First-principles data

PbGeS4 (Cmmm) | SevenNet-0 (machine-learned potential) (remark: doubtful: it relaxed to a cell whose proportions differ from the given one's by over 8%) | E_form 0.06 eV/atom
CoVO4 (Cmmm) | DFT-PBE | E_form -1.69 eV/atom
Ge2Si (Fm-3m) | DFT-PBE | E_form 0.38 eV/atom
YSc2GaN4 (I-4m2) | DFT-PBE (remark: doubtful: it includes the strain energy of another functional's geometry) | E_form -1.26 eV/atom